Calculated properties

compound  system  theory  remark  result
baddeleyite-type HfO2  As_O center, charge -1, on the O site with 3 Hf at 2.04 to 2.14 Å, atom: O with 3 Hf at 2.08 to 2.18 Å and 1 O at 2.64 Å, 2.7 Å from the defect  HSE06 ΔSCF on r2SCAN geometries  such values missed their lab check  O 1s core-level shift relative to the same site in the perfect crystal -0.72 eV; O 1s core-level shift with respect to the site-averaged pristine bulk value -0.98 eV
InGaZnO4 with an amorphous structure  O atom (neighbours Zn at 2.03 Å (which has 5 O), In at 2.16 Å (5 O), Zn at 2.17 Å (5 O), In at 2.27 Å (5 O); 2.69 Å from the defect) at interstitial H (charge -1; as H on metal; nearest metals In at 1.9 Å, In at 2.0 Å, Zn at 3.3 Å, Zn at 3.3 Å and Ga at 3.3 Å)  HSE06 ΔSCF on r2SCAN geometries  not checked against measurements; a learned potential made the glass; usually not the lowest form at this charge; without the cell's charged background, about 0.2 eV higher per unit of positive charge  core-electron binding energy shift ΔCEBE of O 1s from the O mean in the defect-free film -0.92 eV
H:Si0.5Ge0.5(100)-(2×1) with both atoms of every dimer singly H-terminated  O atom (in ClMoO2; bonded to Mo; one of 2 alike) of the adsorbed product of the step Si-H* + MoO2Cl2 → Si-MoO2Cl* + HCl, coverage 0.82 × 10¹⁴ cm⁻²  PBEsol ΔSCF on r2SCAN+rVV10 geometries  not checked against measurements; one random arrangement of the alloy; the product may have lower forms; less sure, as electrons probably drifted into a level that the hole pulls down  O 1s binding energy shift relative to O bonded to Mo in gas-phase MoO2Cl2 -3.31 eV
a-InGaO (In:Ga = 2:1)  O atom (neighbours Ga at 1.90 Å (which has 5 O), Ga at 1.99 Å (4 O), In at 2.13 Å (6 O), In at 2.43 Å (6 O); 2.79 Å from the defect) at an O vacancy (charge +2; the missing O was bonded to 1 In and 2 Ga; nearest metals Ga at 2.3 Å, Ga at 2.4 Å, In at 2.4 Å, Ga at 3.1 Å and Ga at 3.1 Å)  r2SCAN ΔSCF  not checked against measurements; a learned potential made the glass; the structure isn't a minimum in HSE06; includes a lasting rearrangement of the glass; without the cell's charged background, about 0.2 eV higher per unit of positive charge  core-electron binding energy shift ΔCEBE of O 1s from the O mean in the defect-free film 0.56 eV
amorphous In-Zn oxide (In:Zn = 1:1)  O atom (neighbours Zn at 2.06 Å (which has 4 O), Zn at 2.07 Å (5 O), In at 2.07 Å (5 O), In at 2.19 Å (5 O); 2.52 Å from the defect) at an O vacancy (charge +2; the missing O was bonded to 3 In and 1 Zn; nearest metals Zn at 2.1 Å, In at 2.4 Å, In at 2.6 Å, In at 2.7 Å and Zn at 2.8 Å)  HSE06 ΔSCF on r2SCAN geometries  not checked against measurements; a learned potential made the glass; without the cell's charged background, about 0.2 eV higher per unit of positive charge  core-electron binding energy shift ΔCEBE of O 1s from the O mean in the defect-free film 0.33 eV
amorphous HfO2 film on amorphous Al2O3  O atom (bonded to 1 Al at 1.74 Å and 2 Hf at 1.99 to 2.76 Å; 3.2 Å from the defect's centre; 1.3 Å into the amorphous Al2O3 from the interface) at an O vacancy (charge -2; 0.5 Å into the amorphous Al2O3 from the interface) in a stack  PBEsol ΔSCF on HSE06 geometries  atoms' shifts narrowly missed their lab check; one small model of the interface; the band offset between the layers probably has the wrong sign  EB − ⟨EB⟩ for O 1s (average taken inside the amorphous HfO2 without the defect) -0.29 eV; O 1s ΔBE (initial-state part, ref. mean BE inside a-HfO2 without the defect) -0.52 eV; O 1s binding energy shift arising from final-state effects, relative to the average line inside the amorphous HfO2 in the absence of the defect 0.23 eV
monoclinic HfO2(010) between TiN(001) electrodes with 7.5 more O per nm²  O atom (bonded to 3 Hf at 2.04 to 2.11 Å; 2.5 Å from the defect's centre; 4.0 Å into the monoclinic HfO2(010) from the electrode's outer plane) at F on O's site (1.6 Å into the monoclinic HfO2(010) from the electrode's outer plane) in a stack  LAK ΔSCF on r2SCAN geometries  atoms' shifts narrowly missed their lab check; one small model of the interface  O 1s core-level shift (CLS) referenced to the same atom in the defect-free cell 0.24 eV
amorphous In-Ga-Zn-O (In:Ga:Zn = 1:3:6)  O atom (neighbours Ga at 1.83 Å (which has 4 O), Zn at 1.89 Å (4 O), Zn at 1.95 Å (4 O)), melt-quench model no. 2, without defects  HSE06 ΔSCF on r2SCAN geometries  not checked against measurements; a learned potential made the glass  core-electron binding energy shift ΔCEBE of O 1s from the O mean in the defect-free film -0.22 eV
amorphous In-Ga oxide (In:Ga = 3:1)  O atom (neighbours In at 2.07 Å (which has 6 O), In at 2.15 Å (6 O), In at 2.26 Å (6 O)), defect-free, quenched sample 2  r2SCAN ΔSCF  not checked against measurements; a learned potential made the glass  core-electron binding energy shift ΔCEBE of O 1s from the O mean in the defect-free film -0.73 eV
alpha-quartz SiO2  (K_i–Ge_Si) defect complex, charge +1, atom: O with 1 Si at 1.63 Å, 1 Ge at 1.75 Å and 1 K at 2.86 Å, 1.8 Å from the defect  r2SCAN ΔSCF  such values missed their lab check  O 1s XPS chemical shift relative to the defect-free host 0.76 eV; O 1s initial-state CLS vs. defect-free bulk 1.20 eV; final-state contribution to the O 1s core-level shift relative to the perfect crystal -0.44 eV
Si(001)–SiO2 interface model 2  O atom (bonded to 2 Si at 1.61 to 1.65 Å with an angle of 138°; 2.4 Å from the defect's centre; 0.3 Å into the amorphous SiO2 from the interface) at an O vacancy with added H (charge 0; spin moment 1 μB; 1.1 Å into the Si from the interface) in a stack  r2SCAN ΔSCF on HSE06 geometries  atoms' shifts narrowly missed their lab check; one small model of the interface; the mean of any spin-split line; the passivant doesn't stay bonded at the defect  EB − ⟨EB⟩ for O 1s (average taken inside the amorphous SiO2 without the defect) -0.94 eV
a-GaZnO (Ga:Zn = 5:1)  O atom (of those within 4 Å) whose 1s level changes most at an O vacancy (charge 0)  r2SCAN ΔSCF  not checked against measurements; a learned potential made the glass  mean O 1s core-level binding-energy shift over 7 sites (relative to the O mean in the defect-free film) -0.61 eV; shift in O 1s core-electron binding energy (ΔCEBE) from the O average of the film without defects, minimum of 7 sites -1.35 eV; ΔBE(O 1s) relative to the O mean in the defect-free film (max of 7 sites) -0.04 eV; 1-sigma scatter of the oxygen 1s core-electron binding energy shift (ΔCEBE) across 7 sites 0.53 eV
bare Ru(0001)  O atom (in O3Ru; bonded to Ru, and to Ru of the surface) of the adsorbed product of the step RuO4 → RuO3* + O*, coverage 0.99 per nm²  r2SCAN ΔSCF on r2SCAN+rVV10 geometries  not checked against measurements; the product may have lower forms  O 1s BE shift (after adding the work function of the surface without adsorbates, reference: O attached to Ru in RuO4 vapor) -4.92 eV; O 1s binding-energy shift excluding final-state relaxation, relative to O bound to Ru in gaseous RuO4 and aligned to the vacuum level by adding the adsorbate-free work function -1.34 eV; electronic relaxation part of the work-function-corrected oxygen 1s XPS shift vs. O attached to Ru in RuO4 vapour (Φ of the adsorbate-free surface added) -3.58 eV
beta-Ga2O3  Sr_Ga center, charge -1, on the Ga site with 6 O at 1.94 to 2.07 Å, atom: O with 2 Ga at 1.78 Å and 1 Sr at 2.26 Å, 2.3 Å from the defect  PBEsol ΔSCF on r2SCAN geometries  such values missed their lab check  O 1s core-level shift relative to the same site in the perfect crystal -1.17 eV; O 1s core-level shift with respect to the site-averaged pristine bulk value -1.06 eV
amorphous In-Ga-Zn oxide (In:Ga:Zn = 3:1:2)  O atom (of a hydroxyl; neighbours In at 2.17 Å (which has 6 O), In at 2.19 Å (5 O); H at 0.981 Å; 0.98 Å from the defect) at interstitial H (charge -1; as a hydroxyl; nearest metals In at 2.6 Å, In at 2.7 Å, In at 3.0 Å, In at 3.0 Å and In at 3.1 Å)  LAK ΔSCF on r2SCAN geometries  a learned potential made the glass; the structure isn't a minimum in HSE06; it may ionize in a larger cell; metals trap two of the electrons, and in HSE06 such forms are almost never as stable as charge +1; includes a lasting rearrangement of the glass; without the cell's charged background, about 0.2 eV higher per unit of positive charge  core-electron binding energy shift ΔCEBE of O 1s from the O mean in the defect-free film 1.20 eV
hexagonal La2O3  atom: O with 6 La at 2.73 Å  r2SCAN ΔSCF  such values missed their lab check  O 1s core-level shift with respect to the site-averaged pristine bulk value -0.27 eV
amorphous In-Ga-Zn-O (In:Ga:Zn = 1:3:2)  O atom (neighbours Ga at 1.81 Å (which has 4 O), In at 2.11 Å (5 O), In at 2.24 Å (6 O)), melt-quench model no. 4, without defects  HSE06 ΔSCF on r2SCAN geometries  not checked against measurements; a learned potential made the glass  core-electron binding energy shift ΔCEBE of O 1s from the O mean in the defect-free film -0.67 eV
clean Si-Co-Si trilayer-terminated CoSi2(111)  O atom (in OH; bonded to H, and to Si of the surface) of reacted EtCOOH (split into C3H5O (on Co and Si) and OH (on Si)), coverage 0.91 × 10¹⁴ cm⁻²  RPBE ΔSCF on r2SCAN+rVV10 geometries  not checked against measurements; other products may be lower  core-level O 1s binding-energy shift (relative to O bonded to H and C in gaseous EtCOOH, after adding the adsorbate-free surface's work function) -3.63 eV
Al2O3/4H-SiC(0001)  O atom (bonded to 1 Si at 1.65 Å and 1 Al at 1.93 Å with an angle of 124°; 0.9 Å into the amorphous Al2O3 from the interface at the Si face (0001) of 4H-SiC) in a stack  HSE06 ΔSCF  atoms' shifts narrowly missed their lab check; one small model of the interface  O 1s core-level shift with respect to the mean binding energy in the a-Al2O3 interior -1.52 eV
Mo(110), with half a layer of O in threefold hollows (2×1)  O atom (bonded to H and C; donating an H bond to O) of intact adsorbed EtCOOH, coverage 0.89 per nm²  PBEsol ΔSCF on r2SCAN+rVV10 geometries  not checked against measurements  core-level O 1s binding-energy shift (relative to O bonded to H and C in gaseous EtCOOH, after adding the adsorbate-free surface's work function) -1.51 eV
GeO2 layer on the (110) surface of germanium  O atom (bonded to 2 Ge at 1.75 Å with an angle of 120°; 5.1 Å into the amorphous GeO2 from the interface) in a stack  HSE06 ΔSCF  atoms' shifts narrowly missed their lab check; one small model of the interface  O 1s core-level shift with respect to the mean binding energy in the a-GeO2 interior -0.09 eV
amorphous In-Ga-Zn-O (In:Ga:Zn = 1:1:2)  O atom (neighbours Zn at 1.94 Å (which has 4 O), Zn at 1.97 Å (4 O), Zn at 1.99 Å (4 O), In at 2.25 Å (6 O)), melt-quench model no. 3, without defects  r2SCAN ΔSCF  not checked against measurements; a learned potential made the glass  core-electron binding energy shift ΔCEBE of O 1s from the O mean in the defect-free film -0.01 eV
SiO2 on Si0.75Ge0.25(001) strained to Si  O atom (bonded to 1 H at 1.00 Å and 2 Si at 1.82 to 1.83 Å; bonded to the added H; at the interface) at interstitial H (charge +1; 1.0 Å into the amorphous SiO2 from the interface) in a stack  HSE06 ΔSCF  atoms' shifts narrowly missed their lab check; one small model of the interface; the alloy is an ordered stand-in  EB − ⟨EB⟩ for O 1s (average taken inside the amorphous SiO2 without the defect) 1.70 eV
Al2O3 on cation-terminated In0.5Ga0.5As(001)  O atom (bonded to 3 Al at 1.75 to 1.98 Å; 2.6 Å from the defect's centre; 5.8 Å into the amorphous Al2O3 from the interface) at an O vacancy (charge 0; 4.5 Å into the amorphous Al2O3 from the interface) in a stack  PBEsol ΔSCF on HSE06 geometries  atoms' shifts narrowly missed their lab check; one small model of the interface; the alloy is an ordered stand-in  EB − ⟨EB⟩ for O 1s (average taken inside the amorphous Al2O3 without the defect) -0.36 eV; O 1s ΔBE (initial-state part, ref. mean BE inside a-Al2O3 without the defect) 0.03 eV; O 1s binding energy shift arising from final-state effects, relative to the average line inside the amorphous Al2O3 in the absence of the defect -0.39 eV